DFT results

Compound, Space group, System, Functional, Remark, Result
In2AlPAs2, P3m1, -, GGA-PBE, -, lattice constant a 4.206 Å; unit-cell parameter c 10.31 Å; mass per unit volume 4.599 g/cc; mean nearest-neighbour distance 2.533 Å; minimum distance between any two atoms 2.472 Å
ordered GaP0.5As0.5, No. 160, "V_P^{0} center (site 1 of 2), 32-atom cell, chemical potentials of the pure elements", DFT-LDA, -, formation energy 3.16 eV
ordered Mo0.5W0.5N(11-20) surface, No. 187, 7.1 Å thick film, rev-vdW-DF2, doubtful: it includes the strain energy of another functional's geometry, surface energy σ 2.35 J m⁻²
SiC7, No. 215, -, WC, -, max. Γ phonon freq. (computed cell) 1214 1/cm; alloy formation energy referenced to the Fd-3m phases of silicon and carbon 401.6 meV/atom